Calculated properties

compound	functional	remark	singlet–triplet energy difference (singlet minus triplet) [kJ/mol]
gaseous NiCp2	PW6B95-D3(BJ)//ωB97X-D3(BJ)	the singlet is spin-contaminated, so the true gap may be twice this	38.5